GGA-PBE run on Cd5Pb3Te8 (Cm), on the lattice of Cd5Hg3Te8 finished: electron band mass = 0.30 m₀
GGA-PBEsol run on Cs₂GeO₄Pb (C2) finished: mean atomic volume = 24.0 Å³/atom
r²SCAN run on ordered In₀.₅Ga₀.₅P (Pmn2₁), -2.25% biaxial strain in the (001) plane finished: mean atomic volume = 22.3 Å³/atom
PET-OMAD-S (machine-learned potential) run on L10 CuNi (P4/mmm) finished: mean atomic volume = 10.8 Å³/atom
revPBE run on ordered Nb₀.₅Ta₀.₅VO₄ (Pm), +1.5% biaxial strain in the (001) plane, other dimensions held finished: calculated Eg = 0.00 eV
r²SCAN run on BaAl4 (I4/mmm), at 2 GPa finished: change in cell volume = -3.388 %
PBE+U run on FeO₈Sb₂Sr₂ (C2/m) finished: net spin moment = 0.00 μB/atom
MACE-MPA-0+D3(BJ) (machine-learned potential) run on I₃P (R3̄), -1% uniaxial strain along [1-100] (remark: doubtful: it relaxed to a cell whose proportions differ from the given one's by over 8%) finished: mean atomic volume = 32.9 Å³/atom